First-principles data

| crystal | space group | case | theory | remark | result |
|---|---|---|---|---|---|
| ZrNiGe2 | Pmn21, #31 | - | SevenNet-0 (machine-learned potential) | - | lowest zone-center optical phonon frequency (negative if imaginary) 40.51 cm-1 |
| InTe | - | Sn at the In position in a sheet, site fraction 1/18 | DFT-LDA | doubtful | total magnetic moment per cell 0.491 μ_B; largest local magnetic moment (spin contribution) 0.066 μ_B |